Relaxed structures from a DFT study of a Si vacancy near the interface of Si3N4 on Si(001)

They can include metastable forms and reference structures, such as a clean host or a free molecule. Learned potentials proposed many of the starting structures, and made any amorphous part.

A periodic cell (H18N72Si162, charge -4), relaxed in r2SCAN:
252
Lattice="11.5491 0 0 0 11.5491 0 0.5542 0.4135 28.1478" pbc="T T T"
N 6.851 3.548 0.009
Si 6.563 8.959 0.041
N 11.391 5.041 0.06
N 6.555 10.647 0.109
H 0.139 5.98 0.296
N 4.032 3.945 0.441
N 4.155 0.23 0.555
Si 9.708 0.469 0.79
Si 9.919 4.576 0.973
Si 9.716 8.476 0.964
Si 2.473 3.48 1.134
Si 5.633 3.817 1.204
Si 2.544 11.536 1.232
Si 2.815 7.751 1.325
Si 5.643 11.431 1.405
Si 5.208 7.849 1.541
Si 9.965 2.388 2.211
Si 2.128 5.69 2.342
Si 9.771 6.409 2.367
Si 5.884 5.823 2.503
Si 9.632 10.224 2.467
Si 5.985 1.94 2.569
Si 2.162 9.661 2.576
Si 2.263 1.828 2.692
Si 5.717 9.697 2.922
Si 8.028 2.194 3.715
Si 0.186 6.079 3.696
Si 0.2 2.176 3.782
Si 7.872 6.074 3.764
Si 0.097 9.908 3.766
Si 3.966 5.802 3.888
Si 7.825 9.876 3.941
Si 4.138 1.962 4.05
Si 3.842 9.757 4.22
Si 0.187 4.137 5.112
Si 7.933 4.109 5.121
Si 0.171 7.949 5.144
Si 0.165 0.255 5.193
Si 7.892 0.302 5.217
Si 7.856 7.914 5.236
Si 4.046 3.958 5.309
Si 3.95 7.727 5.333
Si 4.005 0.151 5.49
Si 9.835 4.101 6.526
Si 9.81 7.887 6.549
Si 9.805 0.225 6.595
Si 2.063 4.06 6.579
Si 6.023 4.066 6.571
Si 2.017 7.869 6.629
Si 5.939 7.868 6.61
Si 2.012 0.231 6.692
Si 6.013 0.222 6.685
Si 9.815 2.195 7.923
Si 9.811 9.809 7.919
Si 2.045 2.182 7.998
Si 5.977 2.18 7.99
Si 2.054 5.96 7.984
Si 5.973 5.965 7.978
Si 9.814 5.99 7.951
Si 2.067 9.798 7.982
Si 5.979 9.791 7.979
Si 4.012 2.188 9.317
Si 7.915 2.195 9.329
Si 4.012 5.985 9.309
Si 7.89 5.975 9.344
Si 4.022 9.818 9.313
Si 7.912 9.782 9.319
Si 11.7 9.8 9.341
Si 11.688 2.194 9.363
Si 11.709 5.968 9.366
Si 4.025 0.22 10.617
Si 7.906 0.212 10.593
Si 11.732 0.217 10.64
Si 4.001 4.101 10.71
Si 4.02 7.894 10.708
Si 7.875 7.88 10.737
Si 11.733 7.887 10.746
Si 7.855 4.093 10.768
Si 11.736 4.094 10.781
Si 5.987 0.329 11.914
Si 9.806 0.176 11.974
Si 2.101 0.351 11.98
Si 2.126 4.08 12.145
Si 5.891 4.053 12.108
Si 9.799 4.059 12.117
Si 9.801 7.804 12.112
Si 2.121 7.925 12.131
Si 5.927 7.901 12.11
Si 9.801 9.789 13.341
Si 2.125 9.985 13.333
Si 5.952 9.976 13.276
Si 5.604 2.101 13.413
Si 9.801 2.067 13.354
Si 2.433 2.161 13.479
Si 5.845 5.979 13.521
Si 9.806 5.92 13.604
Si 2.179 6.016 13.559
Si 0.299 2.042 14.518
Si 7.726 2.007 14.454
Si 4.062 10.419 14.637
Si 7.857 9.77 14.657
Si 11.732 9.813 14.686
Si 7.774 5.828 14.894
Si 11.804 5.916 14.968
Si 4.026 6.088 15.084
Si 4.123 8.45 15.857
Si 7.821 11.737 15.917
Si 11.678 11.755 15.983
Si 7.811 3.696 16.051
Si 11.775 3.761 16.09
Si 7.756 7.865 16.1
Si 11.857 7.985 16.205
Si 4.028 0.658 16.31
Si 3.967 3.087 16.501
Si 9.698 0.691 17.237
Si 9.795 3.158 17.214
H 9.607 9.787 17.154
Si 9.737 8.29 17.255
Si 5.886 8.528 17.415
Si 2.38 8.688 17.36
Si 6.03 11.649 17.447
Si 1.989 11.761 17.432
Si 6.135 3.079 17.643
Si 1.842 3.171 17.757
N 6.09 10.074 18.23
N 2.097 10.213 18.285
N 6.431 1.446 18.529
N 1.485 1.54 18.54
N 2.774 7.428 18.524
H 6.302 6.537 18.582
N 5.653 7.319 18.666
N 9.798 3.973 18.854
N 6.648 4.273 18.925
N 1.348 4.451 18.947
H 11.583 7.155 18.881
H 6.873 10.021 18.892
Si 4.182 6.804 19.349
N 4.023 5.078 19.429
Si 9.892 11.15 19.37
Si 1.361 7.315 19.503
N 11.104 9.883 19.451
Si 8.225 4.037 19.648
Si 9.807 8.694 19.565
Si 11.327 4.205 19.729
Si 1.22 10.12 19.786
Si 0.686 1.306 20.08
Si 5.372 4.257 20.142
N 8.71 10.044 20.078
Si 6.461 1.647 20.235
Si 2.477 4.866 20.225
N 10.58 0.798 20.343
H 9.965 1.59 20.498
N 1.605 8.701 20.551
N 7.833 2.616 20.655
N 5.118 2.663 20.689
N 0.444 2.877 20.664
N 1.756 6.309 20.785
N 1.542 11.492 20.848
H 3.996 10.21 20.872
N 9.306 7.756 20.977
H 6.13 8.662 21.022
N 8.389 5.051 21.066
N 10.955 5.061 21.248
N 4.166 7.159 21.156
N 6.012 0.542 21.538
H 6.509 5.762 21.547
Si 2.581 7.696 21.499
N 5.784 5.06 21.639
Si 9.597 6.141 21.648
Si 8.349 9.205 21.562
N 6.621 9.194 21.741
N 3.084 4.354 21.795
N 3.988 10.384 21.88
Si 11.239 3.495 22.034
Si 8.284 3.611 21.995
Si 4.884 1.776 22.139
Si 4.291 5.682 22.165
Si 2.64 11.455 22.213
Si 5.703 10.554 22.286
N 3.168 1.554 22.362
N 9.773 2.817 22.411
H 11.595 8.696 22.383
Si 2.499 3.092 22.813
H 11.023 11.572 22.783
N 11.314 7.98 23.042
N 2.421 8.065 23.095
N 0.815 3.04 23.209
N 8.964 9.544 23.208
N 9.29 6.416 23.399
N 7.966 3.818 23.718
N 5.436 2.024 23.807
Si 9.817 8.089 23.799
N 2.105 10.828 23.808
N 10.895 11.526 23.796
N 8.22 0.947 23.851
Si 9.088 2.428 23.907
N 4.224 5.933 23.883
Si 1.109 7.427 23.91
N 6.053 10.809 24.001
N 1.358 5.784 24.07
H 4.444 7.919 24.218
Si 9.229 11.081 24.155
Si 2.671 9.235 24.296
Si 6.583 0.873 24.426
N 3.079 3.519 24.356
H 0.595 5.266 24.495
Si 8.392 5.335 24.464
Si 2.829 5.195 24.713
N 4.304 8.81 24.686
Si 11.972 2.738 24.826
Si 0.803 11.534 24.758
N 7.041 6.306 24.873
Si 4.464 2.791 25.049
Si 5.494 5.636 24.992
N 10.264 2.506 25.078
N 1.407 8.423 25.313
Si 5.557 9.762 25.281
N 1.288 1.484 25.52
N 10.096 8.397 25.532
N 5.236 4.137 25.772
N 8.81 10.836 25.837
N 11.94 4.083 25.886
N 9.117 4.897 26.001
N 11.893 10.711 26.132
N 6.574 1.005 26.173
Si 10.302 3.728 26.243
Si 11.665 9.033 26.246
N 3.924 1.728 26.297
N 6.979 8.841 26.266
Si 8.819 9.225 26.337
Si 6.762 7.079 26.428
N 2.811 5.338 26.457
N 5.187 6.519 26.545
N 4.743 10.575 26.511
Si 2.305 1.72 26.924
Si 5.035 0.632 26.988
Si 4.437 5.064 27.048
H 4.04 10.035 26.996
Si 8.003 11.94 27.015
Si 1.414 4.58 27.138
H 10.259 3.272 27.629
Si 8.585 5.096 27.672
N 7.787 6.593 27.67
Si 11.995 11.081 27.813
N 9.039 1.335 27.873
N 2.058 3.188 27.913
H 2.986 8.352 28.04
N 8.843 9.008 28.046
N 11.601 9.248 28.011
N 2.039 11.888 27.978
H 7.742 2.993 28.106
H 8.37 7.325 28.064

A periodic cell (H18N72Si162, charge -3, net moment 1 μB), relaxed in r2SCAN:
252
Lattice="11.5491 0 0 0 11.5491 0 0.5542 0.4135 28.1478" pbc="T T T"
N 6.86 3.543 0.015
Si 6.565 8.958 0.037
N 11.398 5.038 0.068
N 6.559 10.646 0.112
H 0.129 5.988 0.282
N 4.038 3.944 0.446
N 4.159 0.232 0.56
Si 9.713 0.467 0.789
Si 9.924 4.571 0.971
Si 9.72 8.474 0.961
Si 2.479 3.476 1.133
Si 5.639 3.813 1.205
Si 2.549 11.533 1.232
Si 2.816 7.747 1.323
Si 5.648 11.428 1.405
Si 5.212 7.849 1.541
Si 9.965 2.384 2.211
Si 2.128 5.684 2.337
Si 9.771 6.403 2.367
Si 5.883 5.823 2.503
Si 9.632 10.217 2.469
Si 5.989 1.935 2.571
Si 2.166 9.658 2.576
Si 2.266 1.825 2.695
Si 5.717 9.696 2.924
Si 8.032 2.187 3.721
Si 0.188 6.078 3.694
Si 0.2 2.175 3.783
Si 7.872 6.069 3.766
Si 0.099 9.908 3.764
Si 3.965 5.794 3.887
Si 7.827 9.871 3.946
Si 4.142 1.954 4.053
Si 3.843 9.755 4.221
Si 0.182 4.136 5.112
Si 7.929 4.104 5.121
Si 0.167 7.947 5.137
Si 0.163 0.253 5.191
Si 7.891 0.295 5.221
Si 7.853 7.907 5.236
Si 4.044 3.952 5.305
Si 3.947 7.723 5.326
Si 4.004 0.147 5.494
Si 9.828 4.097 6.525
Si 9.81 7.881 6.546
Si 9.808 0.218 6.596
Si 2.059 4.059 6.572
Si 6.019 4.059 6.567
Si 2.013 7.87 6.62
Si 5.935 7.861 6.604
Si 2.009 0.231 6.689
Si 6.013 0.215 6.686
Si 9.81 2.189 7.923
Si 9.809 9.799 7.924
Si 2.038 2.181 7.995
Si 5.974 2.174 7.988
Si 2.047 5.96 7.976
Si 5.969 5.958 7.973
Si 9.811 5.988 7.952
Si 2.061 9.796 7.978
Si 5.975 9.783 7.976
Si 4.006 2.185 9.308
Si 7.911 2.188 9.325
Si 4.006 5.981 9.302
Si 7.884 5.971 9.339
Si 4.017 9.816 9.305
Si 7.905 9.775 9.32
Si 11.699 9.793 9.345
Si 11.682 2.191 9.359
Si 11.707 5.962 9.366
Si 4.017 0.215 10.608
Si 7.896 0.208 10.59
Si 11.721 0.214 10.633
Si 3.995 4.098 10.701
Si 4.014 7.889 10.697
Si 7.872 7.874 10.736
Si 11.727 7.876 10.749
Si 7.857 4.088 10.756
Si 11.732 4.087 10.779
Si 5.973 0.327 11.91
Si 2.095 0.336 11.968
Si 9.797 11.723 11.97
Si 5.894 4.044 12.09
Si 2.125 4.055 12.142
Si 9.794 4.057 12.113
Si 9.795 7.803 12.114
Si 2.121 7.914 12.128
Si 5.919 7.901 12.1
Si 9.793 2.066 13.349
Si 9.793 9.79 13.34
Si 2.11 9.974 13.327
Si 5.945 9.974 13.271
Si 5.598 2.106 13.402
Si 2.43 2.13 13.474
Si 5.859 5.965 13.504
Si 9.802 5.918 13.601
Si 2.162 5.992 13.554
Si 7.719 2.016 14.442
Si 0.292 2.037 14.507
Si 4.049 10.39 14.624
Si 7.849 9.775 14.655
Si 11.722 9.812 14.686
Si 7.776 5.834 14.895
Si 11.794 5.916 14.969
Si 4.032 6.063 15.046
Si 4.115 8.425 15.87
Si 7.816 11.748 15.909
Si 7.819 3.7 16.044
Si 11.67 11.758 15.98
Si 11.769 3.757 16.08
Si 7.753 7.872 16.1
Si 11.846 7.987 16.206
Si 4.014 0.673 16.28
Si 3.981 3.116 16.575
H 9.6 9.789 17.148
Si 9.693 0.691 17.237
Si 9.796 3.159 17.219
Si 9.731 8.293 17.26
Si 5.884 8.533 17.417
Si 2.369 8.686 17.362
Si 6.022 11.67 17.434
Si 1.982 11.77 17.426
Si 6.167 3.096 17.656
Si 1.82 3.183 17.76
N 6.076 10.091 18.21
N 2.098 10.22 18.275
N 6.425 1.461 18.525
N 1.491 1.553 18.536
N 2.771 7.426 18.521
H 6.316 6.563 18.611
N 5.651 7.332 18.671
N 9.802 3.978 18.855
N 6.656 4.285 18.932
N 1.348 4.458 18.946
H 11.583 7.155 18.879
H 6.848 10.043 18.885
N 4.026 5.08 19.428
Si 4.181 6.809 19.354
N 11.107 9.887 19.446
Si 9.894 11.153 19.372
Si 1.359 7.316 19.505
Si 9.808 8.7 19.57
Si 8.232 4.044 19.656
Si 11.328 4.212 19.735
Si 1.223 10.126 19.783
Si 0.693 1.313 20.082
Si 5.376 4.265 20.15
N 8.713 10.049 20.082
Si 6.462 1.653 20.238
Si 2.479 4.87 20.23
N 10.586 0.807 20.332
H 9.97 1.597 20.493
N 1.61 8.706 20.545
N 7.837 2.619 20.654
N 5.121 2.67 20.691
N 0.452 2.884 20.666
N 1.756 6.312 20.787
N 1.547 11.498 20.842
H 3.998 10.213 20.873
N 9.307 7.758 20.978
H 6.128 8.658 21.031
N 8.393 5.053 21.072
N 4.165 7.162 21.156
N 10.957 5.064 21.252
N 6.012 0.545 21.536
Si 2.581 7.701 21.5
N 5.786 5.069 21.643
H 6.514 5.768 21.556
Si 8.35 9.208 21.566
Si 9.601 6.146 21.654
N 6.622 9.198 21.742
N 3.088 4.358 21.797
N 3.99 10.387 21.881
Si 11.242 3.496 22.038
Si 8.29 3.611 21.999
Si 4.886 1.779 22.142
Si 4.293 5.688 22.171
Si 2.643 11.459 22.213
Si 5.704 10.557 22.287
N 3.171 1.558 22.361
N 9.778 2.814 22.411
H 11.597 8.711 22.4
Si 2.503 3.095 22.816
H 11.026 11.572 22.786
N 11.315 7.979 23.041
N 2.421 8.068 23.095
N 0.819 3.041 23.212
N 8.966 9.545 23.211
N 9.293 6.418 23.403
N 7.972 3.818 23.72
N 5.439 2.026 23.809
Si 9.819 8.09 23.802
N 2.107 10.831 23.807
N 10.897 11.527 23.798
N 8.223 0.948 23.854
Si 9.092 2.427 23.909
N 4.226 5.937 23.888
Si 1.111 7.428 23.911
N 6.054 10.812 24.002
N 1.361 5.785 24.073
H 4.445 7.92 24.224
Si 9.232 11.082 24.158
Si 2.673 9.238 24.296
Si 6.585 0.875 24.428
N 3.082 3.522 24.359
H 0.597 5.268 24.497
Si 8.395 5.336 24.467
Si 2.832 5.197 24.717
N 4.304 8.813 24.688
Si 11.976 2.739 24.829
Si 0.805 11.536 24.759
N 7.044 6.307 24.878
Si 5.497 5.638 24.995
N 10.269 2.506 25.08
Si 4.468 2.793 25.052
N 1.409 8.425 25.313
Si 5.557 9.765 25.282
N 1.292 1.485 25.523
N 10.1 8.398 25.536
N 5.24 4.139 25.775
N 8.814 10.837 25.84
N 11.945 4.083 25.89
N 9.121 4.898 26.004
N 11.896 10.711 26.134
N 6.578 1.006 26.176
Si 10.306 3.729 26.245
Si 11.668 9.033 26.246
N 3.927 1.73 26.301
N 6.983 8.841 26.273
Si 8.823 9.225 26.339
Si 6.766 7.079 26.432
N 2.815 5.338 26.462
N 4.748 10.577 26.516
N 5.19 6.52 26.55
Si 2.308 1.72 26.927
Si 5.038 0.634 26.989
H 4.036 10.039 26.992
Si 8.006 11.94 27.017
Si 1.418 4.58 27.141
Si 4.441 5.064 27.051
H 10.26 3.271 27.631
Si 8.588 5.094 27.673
N 7.788 6.59 27.677
Si 11.999 11.079 27.812
N 9.039 1.333 27.881
N 2.06 3.188 27.92
H 2.99 8.35 28.039
N 8.846 9.006 28.049
N 11.605 9.248 28.014
N 2.041 11.888 27.983
H 7.752 2.988 28.111
H 8.375 7.321 28.067

A periodic cell (H18N72Si162, charge -2), relaxed in r2SCAN:
252
Lattice="11.5491 0 0 0 11.5491 0 0.5542 0.4135 28.1478" pbc="T T T"
N 6.865 3.54 0.024
Si 6.576 8.958 0.038
N 11.407 5.047 0.085
N 6.57 10.644 0.132
H 0.099 6.014 0.269
N 4.038 3.953 0.448
N 4.158 0.231 0.574
Si 9.718 0.463 0.799
Si 9.93 4.563 0.976
Si 9.734 8.473 0.958
Si 2.481 3.477 1.132
Si 5.636 3.803 1.202
Si 2.549 11.528 1.234
Si 2.814 7.726 1.314
Si 5.644 11.413 1.414
Si 5.211 7.835 1.531
Si 9.966 2.37 2.216
Si 2.121 5.664 2.332
Si 9.77 6.391 2.37
Si 5.875 5.806 2.498
Si 9.63 10.197 2.481
Si 5.983 1.917 2.566
Si 2.157 9.634 2.567
Si 2.265 1.815 2.69
Si 5.704 9.668 2.929
Si 8.025 2.151 3.711
Si 0.181 6.039 3.692
Si 0.199 2.136 3.778
Si 7.863 6.034 3.754
Si 0.092 9.861 3.77
Si 3.957 5.756 3.879
Si 7.817 9.823 3.948
Si 4.137 1.914 4.047
Si 3.826 9.708 4.222
Si 0.172 4.091 5.101
Si 7.91 4.062 5.102
Si 0.155 7.891 5.144
Si 0.154 0.211 5.181
Si 7.874 0.254 5.207
Si 7.833 7.852 5.235
Si 4.031 3.908 5.292
Si 3.925 7.669 5.324
Si 3.986 0.103 5.485
Si 9.808 4.036 6.494
Si 9.789 7.799 6.545
Si 9.79 0.167 6.574
Si 2.047 3.997 6.558
Si 6.002 3.999 6.551
Si 1.996 7.794 6.63
Si 5.911 7.791 6.6
Si 1.992 0.173 6.682
Si 5.995 0.156 6.673
Si 9.782 2.14 7.897
Si 9.78 9.736 7.883
Si 2.014 2.121 7.983
Si 5.954 2.114 7.972
Si 2.021 5.869 7.985
Si 5.941 5.88 7.968
Si 9.785 5.887 7.953
Si 2.037 9.732 7.962
Si 5.951 9.718 7.955
Si 3.984 2.108 9.291
Si 7.886 2.126 9.308
Si 11.649 2.13 9.333
Si 3.982 5.886 9.304
Si 7.854 5.872 9.332
Si 3.994 9.726 9.282
Si 7.887 9.691 9.285
Si 11.655 9.697 9.299
Si 11.674 5.838 9.376
Si 7.894 11.68 10.537
Si 3.991 11.679 10.575
Si 11.638 11.682 10.551
Si 3.964 3.994 10.714
Si 3.987 7.8 10.676
Si 7.868 7.785 10.691
Si 11.68 7.778 10.695
Si 7.811 3.995 10.778
Si 11.673 3.964 10.832
Si 5.974 11.702 11.847
Si 9.764 11.623 11.949
Si 2.009 11.693 11.853
Si 5.923 7.775 12.03
Si 5.837 3.999 12.141
Si 9.774 7.688 12.08
Si 2.058 7.785 12.057
Si 9.714 3.94 12.177
Si 2.107 4.003 12.175
Si 2.047 9.823 13.242
Si 5.963 9.81 13.207
Si 9.811 9.683 13.282
Si 2.086 1.938 13.355
Si 5.814 1.949 13.351
Si 9.652 1.909 13.397
Si 5.801 5.939 13.536
Si 9.766 5.835 13.615
Si 2.151 5.955 13.573
Si 4.015 10.369 14.399
Si 11.658 1.931 14.607
Si 7.89 9.605 14.583
Si 3.955 1.273 14.685
Si 7.675 1.736 14.737
Si 11.695 9.726 14.669
Si 7.741 5.723 14.895
Si 11.771 5.853 14.977
Si 3.989 6.156 15.081
Si 4.045 8.51 15.786
Si 11.549 11.636 16.019
Si 7.821 3.623 16.1
Si 11.779 3.705 16.117
Si 7.773 7.765 16.077
Si 11.825 7.935 16.216
Si 7.695 11.289 16.173
Si 3.848 1.771 17.006
H 9.578 9.728 17.132
Si 5.923 8.79 17.153
N 6.351 10.566 17.163
Si 9.6 0.604 17.322
Si 9.799 3.106 17.27
Si 9.72 8.239 17.295
Si 2.349 8.745 17.336
Si 1.873 0.299 17.426
Si 6.165 3.057 17.71
Si 1.797 3.065 17.826
Si 5.432 11.776 18.04
N 2.085 10.275 18.237
N 2.792 7.48 18.466
N 1.22 1.514 18.568
N 6.532 1.455 18.624
N 5.582 7.894 18.676
N 9.841 3.975 18.87
H 11.62 7.191 18.873
N 6.728 4.301 18.95
N 1.403 4.427 18.963
H 6.453 7.657 19.145
H 4.84 11.042 19.197
Si 4.246 6.976 19.31
N 4.125 5.209 19.388
Si 1.402 7.365 19.481
N 11.111 9.911 19.468
Si 9.872 11.158 19.466
Si 9.814 8.715 19.605
Si 8.278 4.071 19.688
Si 11.371 4.221 19.76
Si 1.238 10.171 19.775
Si 5.443 4.34 20.138
N 8.707 10.038 20.11
Si 0.589 1.307 20.168
Si 2.565 4.938 20.179
Si 6.538 1.71 20.32
N 10.51 0.779 20.497
N 1.661 8.753 20.515
H 9.886 1.557 20.696
N 5.178 2.738 20.713
N 7.907 2.658 20.713
N 0.429 2.891 20.703
N 1.816 6.36 20.751
H 4.029 10.27 20.897
N 1.542 11.527 20.862
N 9.312 7.776 21.005
N 8.437 5.091 21.097
N 4.223 7.239 21.137
H 6.096 8.725 21.083
N 11.003 5.108 21.261
Si 2.627 7.755 21.478
N 6.046 0.604 21.591
N 5.834 5.137 21.646
H 6.565 5.835 21.578
Si 8.347 9.225 21.597
Si 9.642 6.177 21.68
N 3.136 4.409 21.763
N 6.622 9.238 21.789
N 4.008 10.442 21.905
Si 8.322 3.669 22.043
Si 11.265 3.552 22.07
Si 4.907 1.837 22.16
Si 4.332 5.744 22.159
Si 2.657 11.507 22.224
Si 5.719 10.611 22.324
N 3.189 1.609 22.351
H 11.605 8.772 22.421
N 9.806 2.886 22.471
Si 2.53 3.152 22.797
H 11.022 11.602 22.798
N 11.328 8.01 23.031
N 2.441 8.109 23.075
N 0.852 3.09 23.226
N 8.976 9.567 23.235
N 9.328 6.438 23.431
N 5.45 2.061 23.834
N 7.975 3.851 23.758
Si 9.84 8.115 23.815
N 2.123 10.872 23.817
N 10.906 11.551 23.813
N 8.239 0.983 23.883
Si 9.106 2.463 23.948
N 4.253 5.978 23.884
Si 1.133 7.462 23.892
N 6.071 10.849 24.035
N 1.386 5.821 24.062
H 4.462 7.95 24.223
Si 9.243 11.11 24.178
N 3.11 3.565 24.347
Si 2.692 9.274 24.286
Si 6.598 0.912 24.453
H 0.623 5.305 24.489
Si 8.418 5.365 24.495
Si 2.854 5.236 24.714
N 4.319 8.842 24.689
Si 11.999 2.773 24.835
Si 0.816 11.564 24.768
N 7.066 6.336 24.898
Si 5.516 5.669 25
N 10.293 2.526 25.11
Si 4.477 2.828 25.063
N 1.427 8.456 25.298
Si 5.566 9.79 25.297
N 1.305 1.513 25.532
N 10.12 8.42 25.546
N 5.252 4.172 25.785
N 11.964 4.124 25.888
N 8.825 10.857 25.861
N 9.14 4.919 26.032
N 11.907 10.732 26.141
N 6.586 1.03 26.205
Si 11.688 9.052 26.242
N 3.935 1.764 26.318
Si 10.334 3.756 26.263
N 6.997 8.86 26.293
Si 8.84 9.243 26.348
N 2.827 5.365 26.465
Si 6.779 7.097 26.451
N 4.754 10.598 26.531
N 5.201 6.549 26.562
Si 2.313 1.741 26.934
Si 8.009 0.403 27.036
Si 5.04 0.657 26.999
H 4.036 10.062 27
Si 1.432 4.608 27.143
Si 4.451 5.092 27.056
H 10.311 3.289 27.649
Si 8.589 5.099 27.691
N 7.79 6.596 27.706
Si 12.008 11.088 27.817
N 9.039 1.346 27.907
N 2.059 3.208 27.926
H 2.985 8.32 28.031
N 11.622 9.256 28.016
N 2.043 11.904 27.989
H 7.763 2.988 28.116
H 8.392 7.323 28.081
N 8.86 9.009 28.058
